SnGe5 [#1], point defect Si_Sn (site 2 of 2), substitution level 1/6
functional: MACE-MPA-0 (machine-learned potential)
energy of substitution: 0.01 eV

U2RhC2 [I4/mmm]
functional: PBEsol+SOC
remark: doubtful
DOS near EF (about ±0.2 eV): 2.083 states/eV per atom
max. atomic spin moment ms: 0.455 μ_B
largest magnitude of the atomic orbital moment μL: 0.420 μ_B

ZnLa2BaS5 [#140], point defect Ca_La, substitution level 1/8
functional: AM05
remark: doubtful: it includes the strain energy of another functional's geometry
energy of substitution: 2.15 eV

LaRu2GeSi [I4mm], (100) surface, 6.3 Å film
functional: HSE12
remark: doubtful: it includes the strain energy of another functional's geometry
surface energy σ: 2.18 J m-2